DFT results

Q: What does PBEsol give for monoclinic Ba3MoO6 [C2/m, no. 12]?
A: The energy of formation is -2.68 eV/atom.

Q: What does optB88-vdW give for orthorhombic AsF2S2Sb [Pmn21, no. 31]?
A: The energy of formation is -1.28 eV/atom.

Q: What does TM give for orthorhombic PtTi4Zn [Cmmm, no. 65] (remark: doubtful: it includes the strain energy of another functional's geometry)?
A: The energy of formation is -0.42 eV/atom.

Q: What does r2SCAN give for orthorhombic AuMgPdPt [Pmmm, no. 47]?
A: The energy of formation is -0.55 eV/atom.

Task: estimate the HSE06 result for tetragonal NbPt2 [I4/mmm, no. 139].
Answer: energy of formation -0.85 eV/atom

Task: estimate the HSE06 result for orthorhombic Au2HgTe2 [Pmmn, no. 59].
Answer: energy of formation 0.03 eV/atom

Task: estimate the r2SCAN+SOC result for Cd4Hg2STe5 [P3m1] (remark: doubtful: it includes the strain energy of another functional's geometry).
Answer: energy of formation -0.44 eV/atom

Q: What does PET-OMat-S (machine-learned potential) give for MgSc3Ru2 [P4/mmm]?
A: The energy of formation is -0.46 eV/atom.

Q: What does PBEsol give for YbPt2Si2 [I4/mmm]?
A: The energy of formation is -1.02 eV/atom.

Task: estimate the r2SCAN result for tetragonal CuO2P2Y2Zn [P-4m2, no. 115].
Answer: energy of formation -2.00 eV/atom

Q: What does PBEsol give for hexagonal CuNiSiSr [P63mc, no. 186]?
A: The energy of formation is -0.42 eV/atom.

Task: estimate the r2SCAN result for orthorhombic Cs2Pd3Se4 [Fmmm, no. 69].
Answer: energy of formation -0.87 eV/atom

Q: What does OFR2 give for rhombohedral O9Te4 [R-3, no. 148] (remark: doubtful: it includes the strain energy of another functional's geometry)?
A: The energy of formation is -0.98 eV/atom.

Task: estimate the HSE06 result for trigonal Li2Mg2P4Sr3 [P-3m1, no. 164].
Answer: energy of formation -1.09 eV/atom

Task: estimate the HSE06 result for trigonal N2TaW [P3m1, no. 156].
Answer: energy of formation -0.31 eV/atom

Task: estimate the vdW-DF3-opt1 result for orthorhombic AlBaInSe2Te2 [Ama2, no. 40].
Answer: energy of formation -0.98 eV/atom

Task: estimate the HSE06 result for pseudobrookite-type dialuminium titanium pentaoxide (remark: doubtful: it includes the strain energy of another functional's geometry).
Answer: energy of formation -3.16 eV/atom
In experiments on it, the formation enthalpy is -2625.5 kJ/mol (298 K).

Task: estimate the vdW-DF3-opt1 result for hexagonal N2WZr [P-6m2, no. 187] (remark: doubtful: it includes the strain energy of another functional's geometry).
Answer: energy of formation -0.99 eV/atom

Q: What does RPA@r2SCAN give for tetragonal PtTa [P4/mmm, no. 123]?
A: The energy of formation is -0.67 eV/atom.

Q: What does PBEsol give for tetragonal CoFe2Pt5 [I4/mmm, no. 139]?
A: The energy of formation is -0.16 eV/atom.

Task: estimate the r2SCAN+rVV10 result for monoclinic AsSbSe3 [C2/m, no. 12] (remark: doubtful: it includes the strain energy of another functional's geometry).
Answer: energy of formation -0.18 eV/atom

Q: What does HSE06 give for monoclinic CaCd2Rb2Te4 [C2/m, no. 12] (remark: doubtful: it includes the strain energy of another functional's geometry)?
A: The energy of formation is -1.10 eV/atom.

Q: What does WC give for trigonal Ag2MgNi3 [P-3m1, no. 164] (remark: doubtful: it includes the strain energy of another functional's geometry)?
A: The energy of formation is 0.10 eV/atom.

Task: estimate the vdW-DF3-opt2 result for tetragonal Al5Ir2Rh3 [P4/mmm, no. 123] (remark: doubtful: it includes the strain energy of another functional's geometry).
Answer: energy of formation -1.02 eV/atom